We ran rigid-ion Morse (force field) on TiSiO4 (space group Cmmm) (+1.5% biaxial strain in the (001) plane) (remark: without LO-TO splitting) and found that its highest optical phonon frequency at Γ is 930 cm^-1.
We ran PBE+D3(BJ) on InGe2TaTe8 (space group Cm) (-0.75% uniaxial strain along [010]) and found that its near-Fermi-level density of states (DOS, window half-width ≈ 0.4 eV) is 0.338 states/eV per atom, its E_strain is 0.427 meV/atom and its applied uniaxial stress (σ > 0 for tension) is -0.457 GPa.
When Sn₂GeSiTe₈ (space group #47) is calculated with PET-OMAD-S (machine-learned potential), the formation energy per atom is 0.19 eV/atom.
When Hf₂TiSi₆ (space group #21) is calculated with DFT-LDA, the formation energy per atom is -0.59 eV/atom.